First-principles data

When the band of the rock of CH3 bonded to C (mixed with the rock of CH3 bonded to N; rock of CH2 bonded to C and N; the higher in wavenumber of 2 such; one mode per cell) at the reacting site after the step O-H* + (O)2Hf(NEtMe)2* → (O)3Hf(NEtMe)* + HNEtMe (earlier: Hf(NEtMe)4 binds at O-H and loses NEtMe as HNEtMe, then the grafted group loses NEtMe as HNEtMe to another O-H) on amorphous SiO2 surface carrying 4.1 × 10¹⁴ OH/cm² (computational cell 1.5 nm² in area) is calculated with rev-vdW-DF2 (remark: such values missed their lab check in r2SCAN+rVV10; one small patch, and a learned potential made the glass; the product may have lower forms), the harmonic vibrational wavenumber ν̃ is 1200 cm-1.